- NiPd4Pt3Si8 (space group Pm), at 12 GPa: LDA lattice constant a 5.396 Å, lattice constant b 3.414 Å, lattice constant c 11.65 Å, density 10.02 g/cm³, mean distance to the nearest neighbour 2.359 Å, shortest distance from Ni to its first shell of neighbours 2.299 Å
- PX-phase lead titanate, +2.25% biaxial strain in the (001) plane: PBE+U energy relative to the unstrained cell 3.231 meV/atom, mean in-plane stress, positive in tension 1.636 GPa
- Al4SnZnO8 (space group C2/m): PBEsol calculated band gap 0.32 eV
- BaCd2S3 (space group Cmmm), at 4 GPa: LDA density of states within about 0.2 eV of the Fermi level 0.153 states/eV per atom